ZrTiS4Br3Cl [P1] | HISS+SOC (remark: doubtful: it includes the strain energy of another functional's geometry) | excess enthalpy over a mechanical mixture of P1 Zr2S4Br3Cl and P1 Ti2S4Br3Cl 3.409 meV per atom